formula; case; method; remark; mean normal strain (εxx + εyy + εzz)/3 on freeing the cell [%]; Δa/a₀ on relaxing the cell [%]; strain along the b lattice vector with the cell unconstrained [%]; lattice strain normal to a and b if the cell were freed [%]; relative change in lattice parameter per unit dopant concentration [Å3]; calculated energy gap change attributable purely to doping-induced lattice strain [eV]
β-Ga2O3 (C2/m) with Pb on 1.67% of the Ga sites (6.3×10²⁰ cm⁻³); periodic array of neutral dopants, site beside 6 O, at the undoped r2SCAN lattice, site symmetry m; r²SCAN; "not checked against measurements; another form is close in energy, and other methods may prefer it"; 0.326; 0.368; 0.405; 0.207; 5.14; -0.077